* hexagonal GaSe [P-6m2], neutral vacant gallium site (site 2 of 2), biaxial ε$_{∥}$ = -0.75% on (0001), 32 atoms/cell: PBE+D3(BJ) mean radial displacement of the defect's first coordination shell (positive outward) -0.469 Å, maximum host-atom displacement 0.900 Å
* rhombohedral Al$_{2}$ScYN$_{4}$ [R-3m], neutral vacant scandium site, 32-atom host supercell: DFT-PBEsol mean radial displacement of the defect's first coordination shell (positive outward) 0.087 Å, maximum host-atom displacement 0.096 Å
* monoclinic AlBN$_{2}$ [Pm], neutral vacant aluminum site, 32-atom host supercell: DFT-PBEsol mean radial displacement of the defect's first coordination shell (positive outward) -0.114 Å, maximum host-atom displacement 0.711 Å
* triclinic Si$_{6}$C$_{5}$Ge [P1], neutral vacant silicon site (site 2 of 6), 36-atom host supercell: DFT-PBEsol mean radial displacement of the defect's first coordination shell (positive outward) 0.281 Å, maximum host-atom displacement 0.293 Å
* rhombohedral NbScC$_{2}$ [R-3m], neutral vacant scandium site, biaxially strained by +1% in the (0001) plane ({111} in cubic notation), cell of 28 atoms: DFT-PBEsol mean radial displacement of the defect's first coordination shell (positive outward) 0.062 Å, maximum host-atom displacement 0.065 Å
* trigonal Al$_{2}$Zr$_{4}$CN [P-3m1], neutral carbon on the nitrogen site, 32-atom host supercell: DFT-PBEsol mean radial displacement of the defect's first coordination shell (positive outward) 0.012 Å, maximum host-atom displacement 0.024 Å
* FeSi-type CoGe, neutral vacant germanium site, 32-atom host supercell: DFT-PBE mean radial displacement of the defect's first coordination shell (positive outward) -0.037 Å, maximum host-atom displacement 0.152 Å
* chalcopyrite InCuSe$_{2}$ [I-42d], neutral copper on the selenium site, 32-atom host supercell: DFT-PBEsol mean radial displacement of the defect's first coordination shell (positive outward) -0.035 Å, maximum host-atom displacement 0.393 Å
* tetragonal NiCo$_{2}$Fe$_{3}$ [P4/mmm], neutral vacant cobalt site, 24-atom host supercell: DFT (LDA) mean radial displacement of the defect's first coordination shell (positive outward) -0.055 Å, maximum host-atom displacement 0.162 Å
* hexagonal AlNbTiC [P-6m2], neutral vacant carbon site, 32-atom host supercell: DFT-r2SCAN mean radial displacement of the defect's first coordination shell (positive outward) 0.045 Å, maximum host-atom displacement 0.060 Å
* Ga4Se3S [Imm2], neutral Se vacancy (site 1 of 3), 32-atom cell: PBE+D3(BJ) mean radial displacement of the defect's first coordination shell (positive outward) -0.087 Å, maximum host-atom displacement 0.491 Å
* trigonal MoWN$_{2}$ [P3m1], neutral vacant molybdenum site (site 1 of 2), biaxial ε$_{∥}$ = -2% on (0001), 32 atoms/cell: DFT-PBE mean radial displacement of the defect's first coordination shell (positive outward) 0.009 Å, maximum host-atom displacement 0.178 Å
* rhombohedral Sr$_{3}$As$_{2}$O$_{8}$ [R-3m], neutral vacant oxygen site (2-fold site), 52-atom host supercell: DFT-r2SCAN mean radial displacement of the defect's first coordination shell (positive outward) -0.262 Å, maximum host-atom displacement 0.262 Å
* NiAs-type FeTe, neutral vacant iron site, 32-atom host supercell: DFT-PBE mean radial displacement of the defect's first coordination shell (positive outward) 0.019 Å, maximum host-atom displacement 0.055 Å
* MoWS3Se [P3m1], neutral Mo vacancy (next to 6 S), 36-atom cell: r2SCAN+D3(BJ) mean radial displacement of the defect's first coordination shell (positive outward) 0.082 Å, maximum host-atom displacement 0.149 Å
* cubic Ru$_{3}$Ta [Pm-3m], neutral vacant tantalum site, 32-atom host supercell: DFT-PBEsol mean radial displacement of the defect's first coordination shell (positive outward) -0.102 Å, maximum host-atom displacement 0.102 Å
* Zn2SSe [P-4m2], neutral Se-on-S antisite, under +3% of biaxial strain in the (001) plane, 32-atom cell: DFT-PBE mean radial displacement of the defect's first coordination shell (positive outward) 0.090 Å, maximum host-atom displacement 0.091 Å
* B20 BeAu, neutral beryllium on the gold site, 32-atom host supercell: DFT-PBEsol mean radial displacement of the defect's first coordination shell (positive outward) 0.023 Å, maximum host-atom displacement 0.146 Å
* orthorhombic ZnCd$_{2}$S$_{3}$ [Imm2], neutral cadmium on the zinc site, 30-atom host supercell: DFT-r2SCAN mean radial displacement of the defect's first coordination shell (positive outward) 0.169 Å, maximum host-atom displacement 0.185 Å
* rhombohedral Al$_{2}$GaInO$_{6}$ [R3], neutral gallium on the aluminum site (site 2 of 2), 40-atom host supercell: DFT-PBEsol mean radial displacement of the defect's first coordination shell (positive outward) 0.057 Å, maximum host-atom displacement 0.076 Å
* cubic CaF$_{2}$ [Fm-3m], neutral vacant fluorine site, 24-atom host supercell: DFT-PBE mean radial displacement of the defect's first coordination shell (positive outward) 0.015 Å, maximum host-atom displacement 0.023 Å
* cubic HfBaS$_{3}$, neutral hafnium on the barium site, 40-atom host supercell: DFT-PBE mean radial displacement of the defect's first coordination shell (positive outward) -0.223 Å, maximum host-atom displacement 0.223 Å
* trigonal Al$_{3}$Ga$_{5}$N$_{8}$ [P3m1], neutral vacant gallium site (site 5 of 5), 48-atom host supercell: DFT-r2SCAN mean radial displacement of the defect's first coordination shell (positive outward) 0.194 Å, maximum host-atom displacement 0.199 Å
* orthorhombic W$_{3}$TaS$_{8}$ [Pmm2], neutral vacant tungsten site (site 2 of 3), 24-atom host supercell: PBE+D3(BJ) mean radial displacement of the defect's first coordination shell (positive outward) 0.022 Å, maximum host-atom displacement 0.086 Å